First-principles data

## Rh3AuGa2 (space group P4/mmm, No. 123)
r2SCAN results
plasma frequency: 4.98 eV
rms electron group velocity at E_F: 5.33 ×10⁵ m/s
ρ_0λ product: 11.4 ×10⁻¹⁶ Ω m²
minimum plasma frequency: 3.79 eV
largest principal plasma frequency: 5.49 eV
ρλ product along the best axis: 9.31 ×10⁻¹⁶ Ω m²